Sc2Co3Ga (#194) by HISS (remark: doubtful: it relaxed to a cell whose proportions differ from the given one's by over 8%) → calculated bandgap energy 0.00 eV
In6Te2SeS12 (#87) by LMBJ → electron band mass 0.42 m₀
Rh4Cu (R-3m), (10-11) surface, 6.9 Å film by PET-OMAD-S (machine-learned potential) → surface energy σ 2.46 J/m2
(100) NbAsO5 surface (#85), 6.6 Å thick film by DFT-HSE06 → electron affinity χ 4.77 eV
Co2TiO4 (Imma), neutral O vacancy (next to 3 Co and 1 Ti), 28-atom cell, from the pure elements by r2SCAN+rVV10 (remark: not the ground state) → energy of formation 4.73 eV
Ti6VMoC6N2 (#6) by DFT-r2SCAN → mean atomic volume 9.8 Å³ per atom
Nb2CoAl3 (P63/mmc) by DFT-PBEsol → stiffness matrix element C33 309.2 GPa, stiffness matrix element C44 115.2 GPa, Voigt-Reuss-Hill Poisson ratio ν_VRH 0.232, longitudinal sound velocity v_l (polycrystalline) 7.168 km s⁻¹, polycrystalline transverse sound velocity 4.232 km s⁻¹, Θ_D (elastic) 572.4 K
LaSc5Rh4 (P4/mmm), neutral Sc-on-Rh antisite (site 2 of 2), 40-atom cell, from the pure elements by PET-OMat-S (machine-learned potential) → energy of formation 2.94 eV
rock salt InP, indium-site palladium, substituted fraction x = 1/16 by BLYP (remark: doubtful: it includes the strain energy of another functional's geometry) → energy of substitution -0.43 eV
AlGeO3 (P-31m), (11-20) surface, 9.7 Å film by DFT-HSE06 → valence band maximum below the vacuum level 8.58 eV
Ti7Co6 (#166) by HISS → calculated bandgap energy 0.00 eV
Mg3ScZn8 (#156) by MS1 → average DOS within approximately ±0.4 eV of the Fermi level 0.337 states/eV per atom
Hg4Zn2Se3Te3 (Pm), As substituting for Te (next to 4 Hg), 1 in 6 by DFT (LDA) (remark: doubtful) → total spin moment m_s of the cell 0.210 Bohr magnetons, maximum local spin moment 0.027 Bohr magnetons
Pd2AuCu2 (#12) by EAM (force field) → Hill-averaged shear modulus G_H 38.60 GPa, E_Hill 106.9 GPa, Voigt-Reuss-Hill Poisson ratio ν_VRH 0.384, longitudinal sound velocity v_l (polycrystalline) 4.035 km s⁻¹, polycrystalline transverse sound velocity 1.750 km s⁻¹, Θ_D (elastic) 243.3 K
(11-20) NiAuSnSb surface (#156), 10.3 Å thick film by DFT-HSE06 → average DOS within approximately ±0.2 eV of the Fermi level 0.378 states/eV per atom
LiCaMgSiN3 (#12), nitrogen-site oxygen (4-fold site), substituted fraction x = 1/12 by DFT-HSE06 → unit-cell edge length a 5.553 angstrom, lattice constant b 9.694 angstrom, lattice parameter c 6.028 angstrom, ⟨d_NN⟩ at the dopant site 1.750 angstrom, relative change in volume per atom -0.527 %